Relaxed structures from a DFT study of the etch step CH3Cl(g) → CH3 (on 1 Ti) + Cl (on 1 Ti) (CH3Cl breaking its C-Cl bond) on bare TiN(100)

They can include metastable forms and reference structures, such as a clean host or a free molecule. Learned potentials proposed many of the starting structures, and made any amorphous part.

A slab (CClH3N52Ti52), relaxed in r2SCAN+rVV10 with the first 52 atoms held:
109
Lattice="10.77 0 0 0 10.77 0 0 0 22.5" pbc="T T F"
N 0 0 6
Ti 2.071 0.414 6
N 4.142 0.828 6
Ti 6.213 1.243 6
N 8.285 1.657 6
Ti 10.356 2.071 6
N 1.657 2.485 6
Ti 3.728 2.9 6
N 5.799 3.314 6
Ti 7.87 3.728 6
N 9.941 4.142 6
Ti 1.243 4.557 6
N 3.314 4.971 6
Ti 5.385 5.385 6
N 7.456 5.799 6
Ti 9.527 6.213 6
N 0.828 6.628 6
Ti 2.9 7.042 6
N 4.971 7.456 6
Ti 7.042 7.87 6
N 9.113 8.285 6
Ti 0.414 8.699 6
N 2.485 9.113 6
Ti 4.557 9.527 6
N 6.628 9.941 6
Ti 8.699 10.356 6
Ti 0 0 8.112
N 2.071 0.414 8.112
Ti 4.142 0.828 8.112
N 6.213 1.243 8.112
Ti 8.285 1.657 8.112
N 10.356 2.071 8.112
Ti 1.657 2.485 8.112
N 3.728 2.9 8.112
Ti 5.799 3.314 8.112
N 7.87 3.728 8.112
Ti 9.941 4.142 8.112
N 1.243 4.557 8.112
Ti 3.314 4.971 8.112
N 5.385 5.385 8.112
Ti 7.456 5.799 8.112
N 9.527 6.213 8.112
Ti 0.828 6.628 8.112
N 2.9 7.042 8.112
Ti 4.971 7.456 8.112
N 7.042 7.87 8.112
Ti 9.113 8.285 8.112
N 0.414 8.699 8.112
Ti 2.485 9.113 8.112
N 4.557 9.527 8.112
Ti 6.628 9.941 8.112
N 8.699 10.356 8.112
N 0 -0.001 10.243
Ti 2.072 0.414 10.226
N 4.143 0.828 10.241
Ti 6.214 1.243 10.228
N 8.285 1.655 10.242
Ti 10.356 2.068 10.224
N 1.656 2.485 10.241
Ti 3.728 2.899 10.227
N 5.8 3.314 10.241
Ti 7.87 3.731 10.226
N 9.941 4.144 10.242
Ti 1.244 4.557 10.227
N 3.314 4.971 10.241
Ti 5.386 5.386 10.229
N 7.456 5.8 10.238
Ti 9.525 6.226 10.236
N 0.827 6.628 10.243
Ti 2.896 7.042 10.225
N 4.972 7.457 10.242
Ti 7.054 7.872 10.237
N 9.113 8.285 10.241
Ti 0.402 8.697 10.235
N 2.484 9.113 10.242
Ti 4.56 9.528 10.225
N 6.629 9.941 10.242
Ti 8.701 10.344 10.235
Ti 0.003 0.004 12.236
Ti 4.141 0.827 12.237
Ti 8.285 1.659 12.237
Ti 1.658 2.485 12.236
Ti 5.798 3.312 12.237
Ti 9.944 4.14 12.234
Ti 3.315 4.971 12.237
Ti 7.452 5.794 12.23
Ti 0.832 6.628 12.238
Ti 4.967 7.459 12.234
Ti 2.486 9.113 12.236
Ti 6.627 9.945 12.238
Ti 9.114 8.285 12.288
N 2.072 0.416 12.392
N 6.213 1.243 12.394
N 10.357 2.072 12.392
N 3.728 2.9 12.393
N 7.871 3.728 12.397
N 1.244 4.555 12.393
N 5.384 5.385 12.397
N 9.529 6.204 12.39
N 2.9 7.042 12.392
N 7.032 7.868 12.389
N 0.424 8.702 12.384
N 4.556 9.528 12.393
N 8.697 10.366 12.384
H 8.668 5.973 15.033
H 7.164 6.957 15.039
Cl 9.108 8.288 15.024
C 8.158 6.833 15.463
H 8.123 6.774 16.547

A slab (CClH3N52Ti52), relaxed in r2SCAN+rVV10 with the first 52 atoms held:
109
Lattice="10.77 0 0 0 10.77 0 0 0 22.5" pbc="T T F"
N 0 0 6
Ti 2.071 0.414 6
N 4.142 0.828 6
Ti 6.213 1.243 6
N 8.285 1.657 6
Ti 10.356 2.071 6
N 1.657 2.485 6
Ti 3.728 2.9 6
N 5.799 3.314 6
Ti 7.87 3.728 6
N 9.941 4.142 6
Ti 1.243 4.557 6
N 3.314 4.971 6
Ti 5.385 5.385 6
N 7.456 5.799 6
Ti 9.527 6.213 6
N 0.828 6.628 6
Ti 2.9 7.042 6
N 4.971 7.456 6
Ti 7.042 7.87 6
N 9.113 8.285 6
Ti 0.414 8.699 6
N 2.485 9.113 6
Ti 4.557 9.527 6
N 6.628 9.941 6
Ti 8.699 10.356 6
Ti 0 0 8.112
N 2.071 0.414 8.112
Ti 4.142 0.828 8.112
N 6.213 1.243 8.112
Ti 8.285 1.657 8.112
N 10.356 2.071 8.112
Ti 1.657 2.485 8.112
N 3.728 2.9 8.112
Ti 5.799 3.314 8.112
N 7.87 3.728 8.112
Ti 9.941 4.142 8.112
N 1.243 4.557 8.112
Ti 3.314 4.971 8.112
N 5.385 5.385 8.112
Ti 7.456 5.799 8.112
N 9.527 6.213 8.112
Ti 0.828 6.628 8.112
N 2.9 7.042 8.112
Ti 4.971 7.456 8.112
N 7.042 7.87 8.112
Ti 9.113 8.285 8.112
N 0.414 8.699 8.112
Ti 2.485 9.113 8.112
N 4.557 9.527 8.112
Ti 6.628 9.941 8.112
N 8.699 10.356 8.112
N 0 -0.001 10.237
Ti 2.072 0.414 10.228
N 4.143 0.828 10.241
Ti 6.214 1.243 10.226
N 8.285 1.655 10.241
Ti 10.355 2.069 10.226
N 1.656 2.485 10.241
Ti 3.728 2.9 10.226
N 5.8 3.314 10.241
Ti 7.87 3.731 10.223
N 9.941 4.145 10.242
Ti 1.242 4.556 10.227
N 3.313 4.971 10.241
Ti 5.384 5.386 10.226
N 7.456 5.8 10.242
Ti 9.525 6.226 10.235
N 0.827 6.628 10.242
Ti 2.896 7.042 10.225
N 4.973 7.457 10.242
Ti 7.054 7.872 10.234
N 9.113 8.285 10.241
Ti 0.402 8.697 10.236
N 2.484 9.112 10.242
Ti 4.56 9.527 10.224
N 6.629 9.941 10.243
Ti 8.701 10.344 10.238
Ti 0.004 0.005 12.229
Ti 4.142 0.829 12.236
Ti 8.282 1.661 12.233
Ti 1.658 2.487 12.236
Ti 5.798 3.313 12.236
Ti 9.941 4.142 12.236
Ti 3.315 4.971 12.236
Ti 7.453 5.795 12.236
Ti 0.83 6.625 12.238
Ti 4.971 7.456 12.236
Ti 2.49 9.111 12.234
Ti 6.624 9.942 12.238
Ti 9.112 8.283 12.288
N 2.072 0.415 12.397
N 6.212 1.244 12.393
N 10.355 2.072 12.397
N 3.728 2.9 12.393
N 7.869 3.727 12.392
N 1.243 4.556 12.392
N 5.384 5.384 12.392
N 9.529 6.204 12.384
N 2.901 7.042 12.392
N 7.032 7.868 12.383
N 0.424 8.702 12.388
N 4.556 9.528 12.392
N 8.697 10.366 12.39
Cl 9.137 8.275 15.022
H 9.5 10.602 15.016
H 0.267 9.671 15.055
C 10.032 9.764 15.462
H 10.048 9.833 16.546
